Calculated properties

CdZnSnO4 (space group Pmma), +1.6% biaxial strain in the (001) plane, other dimensions held by vdW-DF-cx -> calculated band gap 0.22 eV